DFT results

Q: What does rev-vdW-DF2 give for gaseous Zr2F8 in the saturated vapor over solid ZrF4 (framework structure, space group P42/m, 8 formula units per primitive cell) (remark: this method missed its lab check on differences between like compounds; melting and decomposition are ignored; this functional's sublimation energies depend on the pseudopotentials)?
A: The molar fraction at a saturation vapour pressure of 1 Torr is 0.00031.

Task: estimate the RPBE on rescaled r2SCAN geometries result for a self-supporting film (orientation (111), thickness 0.69 nm) of Al (Fm-3m, no. 225) (3 atomic layers, with 7.3 Cl atoms/nm² adsorbed in an ordered layer on the top face) (remark: partly reconstructed from the ideal cut).
Answer: Fermi-level DOS normalized per conductor atom 0.479 states/(eV atom)

Task: estimate the r2SCAN-D4//ωB97X-D3(BJ) result for dissociative electron attachment to gas-phase GeH<sub>2</sub>(AsH<sub>3</sub>) producing GeH<sub>2</sub>⁻ and AsH<sub>3</sub> (remark: not checked against measurements).
Answer: minimum energy thermochemically required for the reaction at 0 K -0.48 eV

Q: What does r2SCAN give for a substitutional Re dopant in diamond (C) (remark: the spin is unsure)?
A: The unpaired electron count at charge +1 is 2, the unpaired electron count at charge 0 is 1, the unpaired electron count at charge -1 is 0.0, the m<sub>loc</sub>(Re), q = +1, PAW-sphere projection is 1.70 μB and the m<sub>loc</sub>(Re), q = 0, PAW-sphere projection is 0.86 μB.

Task: estimate the r2SCAN + Landauer transport result for the fcc Ir Σ3(111)[1-10] symmetric tilt GB (coherent twin) with P solute (substituting for Ir, 1.3 solute atoms per nm²) (remark: this method missed its lab check on pure metals' clean boundaries; may not be converged).
Answer: solute-induced increase in specific grain boundary resistance 0.115 fΩ m², resistance-area product 0.213 fΩ m², mean electron reflection probability 28.7 % and area-normalized Landauer conductance 1.349 ×10¹⁵ S/m²

Task: estimate the ωB97X-D3(BJ) result for the gas-phase silylation AlH(CH3)2 + Si2Cl6 → AlH(SiCl3)(CH3) + SiCl3CH3.
Answer: 298 K reaction entropy at 1 bar 15.0 J/(mol K) and ZPE correction to ΔH<sub>rxn</sub> 4.4 kJ mol⁻¹

Task: estimate the optB88-vdW//r2SCAN+rVV10 result for the reaction O-[C3H9Si]* + Hf(NEtMe)4 → O-Hf(NEtMe)3* + [C3H9Si]NEtMe (Hf(NEtMe)4 = tetrakis(ethylmethylamido)hafnium) at a full inhibitor layer of (dimethylamino)trimethylsilane (bound by SiMe3(NMe2) + H* → SiC3H9* + C2H7N; 2.8 per nm²), less one molecule per cell, on amorphous SiO<sub>2</sub> with 4.1×10¹⁴ OH/cm² (1.45 nm² cell) (remark: not checked against measurements; one patch of a glass that a learned potential made; the slab has a lower form).
Answer: TS energy relative to separated reactants 1.22 eV, barrier height measured from the adsorbed state 2.41 eV and reaction energy with the products still adsorbed, referenced to the separated reactants -0.31 eV

Task: estimate the PBE0-D3(BJ)//ωB97X-D3(BJ) result for the gas-phase dissociation MoO2Br2 → MoOBr2 + O (remark: not checked against measurements).
Answer: BDE at 0 K 5.83 eV